Calculations on the reaction SiFN(CH3)2* → N(CH3)2* + SiF* on Si-terminated tetragonal WSi2(112) with harmonic transition-state theory on r2SCAN+rVV10//rev-vdW-DF2 (remark: the same calculation in rev-vdW-DF2 missed its lab check on barriers; the surface itself rearranges) yield a decadic logarithm of the forward rate coefficient in s⁻¹ at 200 °C of 12.1, a decadic logarithm of the forward rate coefficient in s⁻¹ at 300 °C of 12.3, a decadic logarithm of the forward rate coefficient in s⁻¹ at 400 °C of 12.5 and a base-10 logarithm of the per-site reverse rate constant in s⁻¹ at 300 °C and unit coverages of 10.6.